Calculated properties

| Formula | Symmetry | System | Functional | Remark | Result | experiment |
|---|---|---|---|---|---|---|
| Si₇C₇F | P3̄m1 | - | HSE06 hybrid DFT | - | computed VBM–CBM gap 2.23 eV | - |
| La₂Sb | I4/mmm | (102) surface plane | r2SCAN+rVV10 | - | γ_surf 0.96 J m⁻² | - |
| orthorhombic bixbyite Mn₂O₃ | - | - | r2SCAN+U | - | formation energy from the elements -2.02 eV per atom | formation enthalpy = -958 kJ/mol (orthorhombic) |
| Cd2GeSiP4 | I-4 | Na on Cd's site | the study of a defect (r2SCAN, against HSE06's band edges) | - | defect formation enthalpy at mid-gap EF under the growth conditions most favourable to the defect 0.86 eV | - |
| Tl4WTeO12 | P321 | - | r2SCAN+rVV10 | - | computed VBM–CBM gap 0.84 eV | - |
| Sr₁₂Ta₇ReO₃₂ | P1 | - | HSE06 hybrid DFT | - | formation energy from the elements -2.96 eV per atom | - |
| Ta₂Te₃ | R3̄m | - | r2SCAN+rVV10 | - | theoretical density 10.06 g/cm^3; cohesive energy 5.03 eV per atom | - |
| Mg₈Sn₃Se₁₄ | P2/c | Agᵢ | r2SCAN+rVV10 | in a cell of 50 atoms, may include the filling of a band | single-atom silver binding energy in the host 0.07 eV | - |